Simulation summary

r²SCAN gives a Ga atom (bonded to 4 O; 3.59 Å from the defect) at interstitial H (charge -1; as H on metal; nearest metals In at 1.7 Å, In at 2.3 Å, Ga at 3.0 Å, In at 3.1 Å and Ga at 3.1 Å) in a-In-Ga-O (cation ratio In:Ga = 1:2) (remark: not checked against measurements; a learned potential made the glass; usually not the lowest form at this charge; without the cell's charged background, about 0.2 eV higher per unit of positive charge; with the core hole its sign may differ) an initial-state Ga 1s binding-energy shift (relative to its element's mean in the defect-free film) of -0.04 eV and an initial-state Ga 1s binding-energy shift (relative to the same atom without the defect) of -0.04 eV. rev-vdW-DF2 predicts that O abstraction from HCOOH* forming CHOH* and O* on Rh(211) functionalized with 1.7 acac per nm² (1.78 nm² cell, acac: acetylacetonate) (remark: this method missed its lab check on clean surfaces' barriers; any barrier to entering the layer is left out) has an energy of the transition state relative to the gas-phase reactant of -0.01 eV. TASK predicts that O-deficient site (V_O) with added N close to the a-Al2O3/a-In3GaZn2O8 interface (z = 2.6 Å into amorphous In3GaZn2O8, with z = 0 at interface 1) (remark: one site in one model; the glass itself may hold the carrier; the defect moves or rebonds away from this site; includes a wider rearrangement of the stack; the same calculation in HSE06 missed its lab check) has a transition level above valence band of amorphous In3GaZn2O8 (+4/-1) of 0.85 eV. optB88-vdW//rev-vdW-DF2 predicts that the reaction Ru(C2H5)Cp(CO)2* + O* → Ru(C2H5)Cp(CO)* + CO2* on Ru(10-11) (remark: the same calculation in rev-vdW-DF2 missed its lab check; the saddle is only one stage's, and another may be higher; the barrier may be far too high, as the path may not begin at the reactant's lowest pose; DFT didn't follow the whole path) has an activation barrier from the separately adsorbed reactants of 1.51 eV. ωB97X-D3(BJ) predicts that gaseous PtF(acac)⁻ (doublet, anion of: (acetylacetonato)fluoroplatinum) has a Pt-F distance of 1.994 Å, a shortest Pt-O distance (center to ligand) of 2.044 Å, a longest Pt-O distance (center to ligand) of 2.249 Å, a smallest F-Pt-O angle of 98 degrees, a largest F-Pt-O angle of 173 degrees and a O-Pt-O angle of 89 degrees. r²SCAN gives Cu3Sn [Pmmn, orthorhombic] (Strukturbericht D0_a, b < c < a setting, stretched along [100] under uniaxial stress) a strain energy (at 1% tensile strain) of 0.5 meV/atom, a strain energy (at 2.5% tensile strain) of 2.8 meV/atom, a strain energy (at 5% tensile strain) of 10.0 meV/atom, a strain energy (at 7.5% tensile strain) of 19.8 meV/atom, a strain energy (at 8.8% tensile strain) of 25.4 meV/atom and a strain energy (at 10% tensile strain) of 31.5 meV/atom. HSE06 gives a defect pair of a Sr-for-Hf substitution and a vacancy on the O sublattice in baddeleyite-type HfO2 (on O bonded to 3 Hf at 2.08 Å on average, magnetization 1 μB per cell at charge +1 and 0 μB per cell at charge 0) (remark: one charge is never the lowest (negative U); such values missed their lab check) an effective phonon energy (charge +1, along the +1/0 configuration coordinate) of 29 meV, a relaxation energy (charge 0, from the geometry of charge +1) of 1.41 eV, a Huang Rhys factor (charge 0, from the geometry of charge +1) of 40, an effective phonon energy (charge 0, along the +1/0 configuration coordinate) of 31 meV and an emission width at 0 K (electron capture at charge +1) of 0.60 eV. LAK on r²SCAN geometries predicts that a Ga atom (bonded to 4 O at 1.80 to 1.92 Å) in amorphous InGaZnO4 (cooled at 3 K/ps) (defect-free, quenched sample 6) (remark: such values missed their lab check; a learned potential made the glass) has a quadrupole coupling C_Q of ⁷¹Ga of -23.0 MHz. r²SCAN gives an O atom (bonded to 2 In, 1 Ga and 1 Zn; 2.70 Å from the defect) at an O vacancy holding one H (charge +1; as H on metal; the missing O was bonded to 2 In and 1 Ga; nearest metals Ga at 1.9 Å, In at 2.3 Å, In at 2.3 Å, Zn at 3.0 Å and In at 3.7 Å) in amorphous In-Ga-Zn-O (In:Ga:Zn = 1:2:1) (remark: not checked against measurements; a learned potential made the glass; without the cell's charged background, about 0.2 eV higher per unit of positive charge; with the core hole its sign may differ) an initial-state O 1s binding-energy shift (relative to its element's mean in the defect-free film) of -0.24 eV and an initial-state O 1s binding-energy shift (relative to the same atom without the defect) of 0.21 eV. CCSD(T)//ωB97X-D3(BJ) predicts that gaseous TiCl4(NH3) (name: amminetetrachlorotitanium) (remark: not checked against measurements) has a vertical ionization energy of 10.89 eV and an adiabatic ionization energy of 9.92 eV. HSE06 ΔSCF on r²SCAN+rVV10 geometries predicts that a C atom (bonded to 3 H and N; C-N 1.45 Å; one of 6 alike) of intact adsorbed Hf(NMe2)4 on Si0.5Ge0.5(100)-2×1 with 1 ML of Cl (one on every dimer atom) (0.82 nm⁻² coverage) (remark: not checked against measurements; one random arrangement of the alloy; at best metastable, as a reacted form is lower) has a core-level C 1s binding-energy shift (relative to C bonded to 3 H and N in gaseous Hf(NMe2)4, a mean over 8 such atoms) of 0.10 eV. r²SCAN predicts that N on P's site next to O on P's site in zinc-blende InP [F-43m] (charge -1, C1 but nearly Cs symmetry, local vibrational mode: the 3rd highest of 5) has a share of the mode's kinetic energy (on the defect's O) of 0.92, a share of the mode's kinetic energy (on an In 2.15 Å from the defect's O) of 0.03 and an angle of the motion from a ⟨111⟩ direction (for the defect's O) of 18 degrees. LDA gives perovskite BaZrO3 with 1 Ba replaced by Na and 1 O by F in a supercell of 8 formula units (lowest-total-energy arrangement found, relaxed lattice and positions, Amm2, c ≥ b ≥ a in pseudocubic axes) (remark: not checked against measurements; its symmetry isn't settled; includes local shifts around the defects) a mean polar displacement of Zr along a of 0.002 Å, a mean polar displacement of Zr along b of 0.002 Å, a mean polar displacement of Zr along c of 0.000 Å and an ionic polarization from formal charges of 0.3 μC/cm². HSE06 predicts that a complex of one oxygen vacancy and 2 hydrogen atoms near the interface of SiO2 on the polar surfaces of GaN (0.7 Å into amorphous SiO2 from interface 1 (Ga face, (0001), of GaN)) (remark: one site in one model) has a net spin moment (charge state 0) of 0.00 μB. r²SCAN gives interstitial F at the (101) twin boundary in MnP-type NiSi (most stable interstitial site that displaces no host atom, one solute atom per 1.01 nm²) (remark: not checked against measurements) a segregation energy from an interstitial site in bulk NiSi (negative if bound) of -1.92 eV. HSE06 gives Y on Al's site next to a vacancy of Al in wurtzite AlN [P63mc] (charge 0, spin 3/2, about Cs symmetry, nucleus: Al with 4 N at 1.87 to 1.89 Å, 1.89 Å from the atom with the most spin, mean of 2 alike) (remark: the isotropic part lacks core polarization) an isotropic ²⁷Al hyperfine coupling a of -8.28 MHz and an axial ²⁷Al hyperfine coupling b (A∥ = a + 2b) of 0.41 MHz.